Calculated properties

## titanium tin oxide (TiSn3O8) in C222
CAM-B3LYP results
remark: doubtful: it includes the strain energy of another functional's geometry
energy of mixing from TiO2 and SnO2 in the I41/amd structure: 17.39 meV/atom